Simulation summary

According to r2SCAN meta-GGA, the (Si_{Al}–Zr_{Al}) defect complex in aluminum nitride has an E(d = 4.37 Å) − E(nearest pair) for q = +2 (lowest found) of -0.12 eV.
According to r²SCAN with HSE06 band edges, Zn on Ga's site in BaGaF5 in P212121 (remark: further charges may be stable; Its formation energy is below zero at every Fermi level, so either the crystal takes up this defect in bulk, or a competing phase that would limit it isn't listed) has a PL FWHM (300 K, electron capture, initial charge 0) of 0.82 eV.
According to r2SCAN meta-GGA, the (001) surface of LaIrO3 in Pnma (ending in 2 O over O) has a change in distance of the outermost O atoms from the slab midplane on relaxation of -0.04 Å.
At the r2SCAN meta-GGA level, a (10-11) slab of ilmenite-type magnesium metasilicate (terminated by O over Si, from the bulk band edges) shows a VBM depth below vacuum of 9.00 eV.
According to r2SCAN meta-GGA, a (0001) slab of Ag6BaF12 in R-3m (terminated by Ag6BaF12 over Ag6BaF12, from the bulk band edges) has a VBM depth below vacuum of 5.94 eV.
At the r²SCAN+rVV10 with HSE06 band edges level, a Si_{Ga} center in ordered Ga0.2Al0.8Sb in Imm2 shows a transition level ε(+/-) measured from the VBM of 1.38 eV and a transition level ε(+/-) measured down from the CBM of 0.22 eV.
According to r2SCAN meta-GGA, a dilute Ru solute in rock-salt ZrN in Fm-3m (remark: it replaces Zr; with a chemical potential of -2.72 eV for the replaced atom) has a dissolution energy from the elemental solute of 2.31 eV.
At the r2SCAN meta-GGA level, a (001) slab of PdErP in Pnma (terminated by Pd over P) shows a surface formation energy of 1.45 J/m2.
According to HSE06 hybrid DFT, a V_{S} center in InCuSiS4 in I-4 has a transition level ε(2+/0) measured from the VBM of 0.58 eV, a transition level ε(2+/0) measured down from the CBM of 2.14 eV, a transition level ε(0/-) measured from the VBM of 2.59 eV and a transition level ε(0/-) measured down from the CBM of 0.13 eV.
At the HSE06 hybrid DFT level, the (010) surface of CaFeOSe in Cmc21 (ending in Ca over Se, from the bulk band edges) shows a CBM depth below vacuum of 1.63 eV.
At the HSE06 hybrid DFT level, a (011) slab of high-temperature germanium diselenide (terminated by 2 Se over Se, Se, Ge and 2 Ge, from the bulk band edges) shows a CBM depth below vacuum of 3.87 eV.
According to r²SCAN+rVV10 with HSE06 band edges, a V_{Bi} center in Bi2ZnBa2 in Ibam (in the growth limit that most favours this defect) (remark: further charges may be stable) has a defect formation energy of the +3 charge state for EF at the valence band edge of 2.20 eV, a defect formation energy of the +2 charge state for EF at the valence band edge of 1.75 eV, a defect formation energy of the +1 charge state for EF at the valence band edge of 1.44 eV and a defect formation energy of the 0 charge state for EF at the valence band edge of 1.97 eV.